Computed values

Task: estimate the DFT-r2SCAN result for Fe4 Ge2 Sc1 (P4₂/mnm).
Answer: germanium 4p occupation number per atom 3.4 and band center ε_4p − EF of occupied Ge states -3.65 eV

Q: What does DFT-r2SCAN give for Mg11 Pd4 Pt9 (Cmmm)?
A: The palladium 4d occupation number per atom is 9.6, the band center ε_4d − EF of occupied Pd states is -2.83 eV, the platinum 5d occupation number per atom is 9.4 and the band center ε_5d − EF of occupied Pt states is -3.20 eV.

Task: estimate the DFT-r2SCAN result for C3 In3 Mo4 Ti2 (C2/c).
Answer: titanium 3d occupation number per atom 2.9, band center ε_3d − EF of occupied Ti states -2.68 eV, molybdenum 4d occupation number per atom 5.2, band center ε_4d − EF of occupied Mo states -3.26 eV, indium 5s occupation number per atom 1.1 and band center ε_5s − EF of occupied In states -6.14 eV

Task: estimate the r²SCAN+U result for Ca1 Cl6 Pu1 (R3̄).
Answer: plutonium 6d occupation number per atom 2.2, plutonium 5f occupation number per atom 4.8, barycentre of the filled part of the Pu 5f band referenced to the valence band edge Ev -1.62 eV, chlorine 3p occupation number per atom 5.4 and barycentre of the filled part of the Cl 3p band referenced to the valence band edge Ev -1.39 eV

Task: estimate the DFT-r2SCAN result for Al1 Ga3 Pt4 Y2 (P4̄m2).
Answer: yttrium 4d occupation number per atom 1.9, band center ε_4d − EF of occupied Y states -2.80 eV, platinum 5d occupation number per atom 9.0, band center ε_5d − EF of occupied Pt states -3.89 eV, gallium 4s occupation number per atom 1.2 and band center ε_4s − EF of occupied Ga states -7.26 eV

Task: estimate the DFT-r2SCAN result for Ag3 Ge1 Sn4 Sr2 (P4̄m2).
Answer: silver 4d occupation number per atom 9.8, band center ε_4d − EF of occupied Ag states -5.24 eV, tin 5s occupation number per atom 1.6, band center ε_5s − EF of occupied Sn states -7.34 eV, tin 5p occupation number per atom 3.2 and band center ε_5p − EF of occupied Sn states -2.72 eV

Q: What does DFT-r2SCAN give for Co2 Ga3 Mg1 (Cmcm)?
A: The cobalt 3d occupation number per atom is 8.0, the band center ε_3d − EF of occupied Co states is -2.15 eV, the gallium 4s occupation number per atom is 1.2, the band center ε_4s − EF of occupied Ga states is -7.08 eV, the gallium 4p occupation number per atom is 2.3 and the band center ε_4p − EF of occupied Ga states is -4.02 eV.

Q: What does DFT-r2SCAN give for Au2 Sb1 Zn1 (R3̄m)?
A: The antimony 5p occupation number per atom is 3.5 and the band center ε_5p − EF of occupied Sb states is -3.52 eV.